Computed values

1. MnS₂Sr in P2₁/c: DFT (r2SCAN) bulk over shear modulus 3.43, longitudinal sound speed 4.46 km/s, transverse sound speed 2.04 km/s, mean sound speed 2.30 km/s, Debye temperature 240 K, minimum lattice thermal conductivity 0.58 W/(m K)
2. Pu₅Si₃ in I4/mcm: DFT (r2SCAN) permittivity at 633 nm (ε1) 6.2, permittivity at 633 nm (ε2) 20
3. Br₄K₃Tl in I4/mmm: r2SCAN+rVV10 bulk over shear modulus 2.21, longitudinal sound speed 2.82 km/s, transverse sound speed 1.50 km/s, mean sound speed 1.67 km/s, Debye temperature 152 K, minimum lattice thermal conductivity 0.30 W/(m K)
4. Ru₆SnTi₅ in Immm: DFT (r2SCAN) elastic constant (C44) 103 GPa, elastic constant (C55) 147 GPa, elastic constant (C66) 105 GPa
5. AmPt in Cmcm: DFT (r2SCAN) absorption of a small sphere in water (400 to 700 nm) 14 μm²/μm³, absorption of a small sphere in water (700 to 1350 nm) 6.3 μm²/μm³
6. ordered Zr₄.₅Ti₀.₅In in P4/mmm: DFT (r2SCAN) mean Bader basin volume (Zr) 21.2 Å³, mean Bader basin volume (Ti) 17.8 Å³, mean Bader basin volume (In) 28.9 Å³
7. MgCo2(PO4)2 in C2/c: r2SCAN+U volume 11.3 Å³/atom
8. BRu₂SrZn₂ in P4/mmm: DFT (r2SCAN) field gradient Vzz (B) 1.94 ×10²¹ V/m², field gradient's asymmetry (B) 0.00, quadrupole coupling size (B) 1.90 MHz, highest NQR line (B) 0.952 MHz
9. CuPd₁₄Pt in Amm2: DFT (r2SCAN) states at the Fermi level 1.19 per eV per atom
10. Li₂Mn(SO₄)₂·2H₂O in P2₁/c: r2SCAN+U+rVV10 mean Bader charge (Li) 0.91 e, mean Bader charge (Mn) 1.62 e, mean Bader charge (H) 0.65 e, mean Bader charge (S) 4.08 e, mean Bader charge (O) -1.42 e
11. Ba6Ni7F26 in Immm: r2SCAN+U magnetisation 0.043 T
12. Mg2ZnN2 in C2/m: r2SCAN+SOC valence spin splitting 0.00 meV, valence spin splitting coefficient α 0.00 eV Å, conduction spin splitting 0.00 meV, conduction spin splitting coefficient α 0.00 eV Å